DFT results

Compound  Symmetry  System  Method  out-of-plane strain ε⊥ for the (001) orientation [%]
Ti2Ni  I4/mmm  +1.2% biaxial strain in the (001) plane  r2SCAN  -1.409
triclinic SrCaSb4  No. 2  (001)-plane biaxial strain: +1%  r2SCAN  -0.881
LaScPt2Zn  I-4m2  -3% biaxial strain in the (001) plane  r2SCAN  3.315
tetragonal SnSi2  No. 119  (001)-plane biaxial strain: -1%  r2SCAN  0.793